Q: What does DFT (LDA) give for Pb2SnS2Te(11-20) surface (P-3m1, no. 164) (8.5 Å film)?
A: The electron affinity is 3.78 eV.

Task: estimate the r²SCAN+rVV10 result for KNa2P(100) surface (Pmmn, no. 59) (4.9 Å film).
Answer: electron affinity 2.20 eV

Q: What does DFT-r2SCAN give for the (010) surface of Bi4S3Se3 (Pmc21) (11.5 Å film)?
A: The electron affinity is 4.16 eV.

Task: estimate the DFT-r2SCAN result for ordered Ga0.5Al0.5N(100) surface (Pca2_1, no. 29) (10.9 Å film).
Answer: electron affinity 3.26 eV